Simulation summary

Calculations on CdBe2Se3 (Fdd2) with r2SCAN+rVV10 yield a LTC in the direction of easiest heat flow at 300 K from the phonon Boltzmann equation at the r2SCAN level of 6.85 W/m-K.

With HSE06, we obtain for α-Ga2O3 (R-3c) (wavelength: 589) a HSE06 refractive index at 589 nm of 1.91 and a birefringence Δn (λ = 589 nm, HSE06 bands) of 0.025.

With r2SCAN, we obtain for NaHf2ZrN4 (R3m) a calculated VBM–CBM gap of 0.0 eV.

With r2SCAN, we obtain for Sc₃As₂Se (Immm, orthorhombic) an electrical resistivity of a square nanowire 8 nm wide at 300 K (r2SCAN, with any SOC correction) of 29.5 μΩ cm, an electron Drude lifetime τD at T = 300 K from r2SCAN, with spin–orbit correction if any of 17.1 fs, a ρph(77 K) from Ziman's formula (r2SCAN, with any SOC correction) of 1.79 μΩ cm, an ωp (r2SCAN + SOC correction, if any) of 4.12 eV, a phonon-limited TCR at 300 K (r2SCAN, including any SOC correction) of 0.383 % per K and an electrical resistivity anisotropy ratio (max/min) of 1.06.

Calculations on Ag₂SiTe₂Se (Cmc2₁, orthorhombic) with DD-r2SCANH with spin-orbit coupling yield a calculated VBM–CBM gap of 1.1 eV.

Calculations on Ca₂Hf₇O₁₆ (R3̄, rhombohedral) (window: 120 400) with r2SCAN yield a Raman scattering efficiency of the strongest peak in the 120–400 cm⁻¹ range of 48.1 10⁻⁹ per cm and steradian, a total Raman scattering efficiency in the 120–400 cm⁻¹ range (excluding LO modes) of 240.7 10⁻⁹ per cm and steradian, an integrated intensity of the strongest Raman peak between 120 and 400 cm⁻¹ relative to the whole spectrum of 14 % and a maximum zone-center phonon frequency without the nonanalytic correction of 799 1/cm.

Calculations on Ti₃VC₄ (R3̄m, rhombohedral) with r2SCAN yield a hyperbolic bandwidth of 0.00 eV, a C* of 6, a L* colour parameter of 74.8, an a* of 3, a CIELAB yellow-blue coordinate b* of -5 and a smallest principal plasma frequency ħω_p of 3.48 eV.

Calculations on AgMg₂InS₄ (Cm, monoclinic) with HSE06 yield a magnetic moment of 0.0 μB/atom.